- Ca3Si4 (P63/m): DFT (r2SCAN) net magnetization 0.0 μ_B/atom
- Na$_2$O$_4$SnZn (I$\bar{4}$2m): DFT (r2SCAN) net magnetization 0.0 μ_B/atom
- O$_5$Sr$_2$Y$_2$ (Pnnm): DFT (r2SCAN) net magnetization 0.0 μ_B/atom
- Au$_2$MoO$_6$Pt (Pbca): DFT (r2SCAN) net magnetization 0.0 μ_B/atom
- Al$_2$N$_3$NaZn (C2/m): DFT (r2SCAN) net magnetization 0.0 μ_B/atom
- alpha-NbO$_2$ (I4$_1$/a): DFT (r2SCAN) net magnetization 0.0 μ_B/atom
- CuGeIn$_2$O$_6$ (P2$_1$): DFT (r2SCAN) (remark: the magnetic order is undecided) net magnetization 0.0 μ_B/atom
- Co$_{15}$Lu$_2$Ru$_2$ (R$\bar{3}$m): DFT (r2SCAN) net magnetization 1.5 μ_B/atom
- O$_3$Te (Pm$\bar{3}$m): r2SCAN+rVV10 net magnetization 0.0 μ_B/atom
- La$_2$NiS$_5$Zn (Cmc2$_1$): r2SCAN+rVV10 net magnetization 0.0 μ_B/atom
- O$_{24}$Re$_3$Sr$_8$Ti$_5$ (P$\bar{1}$): r2SCAN+U net magnetization 0.0 μ_B/atom
- BaCr$_2$O$_5$Pb (P1): r2SCAN+U net magnetization 0.0 μ_B/atom
- In$_2$O$_7$W (I4/m): r2SCAN+rVV10 net magnetization 0.0 μ_B/atom
- BaFeTe3 (C2): DFT (r2SCAN) net magnetization 0.0 μ_B/atom
- NbO$_3$Sc (Pca2$_1$): DFT (r2SCAN) net magnetization 0.0 μ_B/atom
- BC$_7$Rb (P$\bar{6}$m2): r2SCAN+rVV10 net magnetization 0.0 μ_B/atom
- CdF$_4$Na$_4$O (P4/nmm): DFT (r2SCAN) net magnetization 0.0 μ_B/atom
- ScFe (Pm-3m): DFT (r2SCAN) net magnetization 0.7 μ_B/atom
- CoMgS$_2$ (R3m): DFT (r2SCAN) net magnetization 0.0 μ_B/atom
- BiNb$_6$W (Pm$\bar{3}$): DFT (r2SCAN) net magnetization 0.0 μ_B/atom
- FeNdTe$_3$ (P$\bar{1}$): r2SCAN+rVV10 (remark: 4f moments left out) net magnetization 0.0 μ_B/atom
- Al$_2$O$_5$Zn$_2$ (Pmc2$_1$): DFT (r2SCAN) net magnetization 0.0 μ_B/atom
- BiNaZn (P4/nmm): DFT (r2SCAN) net magnetization 0.0 μ_B/atom
- FeGa$_2$S$_5$ (P2$_1$): r2SCAN+rVV10 net magnetization 0.0 μ_B/atom
- FeSb3O6 (Pc): r2SCAN+U+rVV10 net magnetization 0.0 μ_B/atom
- tellurite (O$_2$Te): r2SCAN+rVV10 net magnetization 0.0 μ_B/atom
- Al$_5$Ga$_3$O$_{12}$ (P$\bar{1}$): r2SCANh net magnetization 0.0 μ_B/atom
- AgFe$_2$Ge (P3): DFT (r2SCAN) (remark: the magnetic order is undecided) net magnetization 1.1 μ_B/atom
- Fe$_2$O$_5$V (Cmc2$_1$): r2SCAN+U net magnetization 0.0 μ_B/atom
- MnRuIrBe (P4mm): r2SCANh (remark: the magnetic order is undecided) net magnetization 0.7 μ_B/atom
- CuS$_3$Se (P2$_1$): r2SCAN+rVV10 net magnetization 0.0 μ_B/atom
- As$_4$Fe$_4$Li$_3$Mg (Pmm2): DFT (r2SCAN) net magnetization 0.0 μ_B/atom